| Compound | Case | Method | Remark | Conduction band offset (CBM of Al0.5Ga0.5N less that of GaN) [eV] |
|---|---|---|---|---|
| coherent Al0.5Ga0.5N/GaN(0001) heterostructure with no strain relaxation in Al0.5Ga0.5N | interface 2, the N face, (000-1), of GaN against Al0.5Ga0.5N | HISS | the alloy is an ordered stand-in; not checked against measurements | 0.62 |